Relaxed structures from a DFT study of the recoil ejection of ZrBr3 from the surface of initially bare monoclinic ZrO2(-111), then modified (O replaced by 2 Br: 6.8 per nm²)

They can include metastable forms, forms that only their symmetry keeps from distorting, and reference structures, such as a clean host or a free molecule. Many lattices were held, and may come from another functional. Learned potentials proposed many of the starting structures, and made any amorphous part.

A slab (18 Br, 63 O and 36 Zr atoms), relaxed in r2SCAN with the first 36 atoms held:
117
Lattice="11.9703 0 0 -4.9808 11.1149 0 0 0 28.2" pbc="T T F"
O 8.003 3.232 2
O 2.352 6.937 2
O -3.298 10.642 2
O 10.682 0.442 2.446
O 5.031 4.147 2.446
O -0.619 7.852 2.446
O 4.436 0.532 2.537
O -1.214 4.237 2.537
O 5.106 7.942 2.537
O 8.232 0.659 2.926
Zr 9.528 2.347 2.899
O 2.582 4.364 2.926
Zr 3.877 6.052 2.899
O -3.069 8.069 2.926
Zr -1.773 9.757 2.899
O 1.8 2.027 3.142
O 8.12 5.732 3.142
O 2.47 9.437 3.142
Zr 3.832 2.599 3.155
Zr -1.819 6.304 3.155
Zr 4.501 10.009 3.155
Zr 6.307 0.128 3.431
Zr 0.589 0.353 3.428
Zr 0.657 3.833 3.431
Zr 6.909 4.058 3.428
Zr 6.976 7.538 3.431
Zr 1.258 7.763 3.428
O 5.876 2.143 3.948
O 0.226 5.848 3.948
O 6.546 9.553 3.948
O -0.562 2.257 4.149
O 5.758 5.962 4.149
O 0.108 9.667 4.149
O 8.593 3.098 4.498
O 2.943 6.803 4.498
O -2.708 10.508 4.498
O -1.904 6.674 5.142
O 3.784 2.966 5.184
O 4.407 10.299 5.179
O 6.684 0.133 5.5
O 1.032 3.931 5.517
O 7.33 7.604 5.534
O 0.257 0.311 5.724
O 6.538 4.018 5.732
O 0.914 7.74 5.695
Zr 5.611 1.998 6.015
O 4.226 0.466 6.129
Zr -0.174 5.789 6.053
Zr 6.197 9.509 6.088
O -1.375 4.149 6.25
Zr 0.376 9.692 6.229
Zr -0.314 2.297 6.295
Zr 6.04 5.98 6.323
O 4.946 7.86 6.428
Zr 8.579 3.525 6.517
Zr 2.961 7.283 6.503
Zr -2.7 10.991 6.51
O 9.766 1.716 6.551
O 4.067 5.419 6.568
O -1.547 9.147 6.629
Zr 2.739 3.89 6.754
Zr -2.874 7.565 6.805
Zr 8.464 0.171 6.911
O 1.732 1.912 7.048
O 7.363 1.946 7.08
O 8.063 5.587 7.104
O 1.616 5.753 7.245
O 2.375 9.251 7.181
O -3.983 9.387 7.31
O -1.139 6.655 7.665
O 5.356 10.485 7.684
Br 4.756 2.899 8.364
O 6.036 6.189 8.529
O -0.372 2.537 8.561
O 9.059 3.744 8.589
O 2.405 0.03 8.67
O 3.292 7.207 8.704
O 2.147 3.799 8.791
Br 0.282 10.739 8.804
O -3.215 7.476 8.915
O 3.305 11.047 8.955
Zr 1.42 1.777 9.146
Zr 7.871 5.373 9.271
Zr 2.291 9.115 9.313
Zr 1.768 5.697 9.385
O 0.831 7.593 9.475
Zr -3.585 9.554 9.557
Zr -1.2 7.006 9.72
O 6.412 8.909 9.651
O 0.231 0.205 9.825
O -0.085 5.096 9.788
Zr 5.204 10.723 9.753
Zr 5.114 7.364 9.873
Zr -1.552 3.556 10.024
O 4.03 9.051 10.294
O -2.433 5.488 10.369
O -1.709 8.913 10.465
Br 7.072 3.331 10.764
O 10.065 1.562 10.89
Br 3.365 5.899 11.513
Br 1.266 2.823 11.661
Br 6.831 6.581 11.7
Br 1.548 9.871 11.896
Br -0.387 6.948 12.439
Zr -1.061 9.474 12.367
Br -3.651 9.869 12.399
Br 4.096 1.082 12.479
Br 5.059 10.01 12.808
Zr 9.998 1.458 12.912
Br 10.137 4.035 12.869
Br 7.868 1.503 14.194
Br 4.82 3.994 14.244
Zr 2.681 2.725 14.298
Br 0.02 1.33 14.646
Br 1.355 4.736 14.933
Br -1.069 9.334 14.887
Br 3.094 1.537 16.416
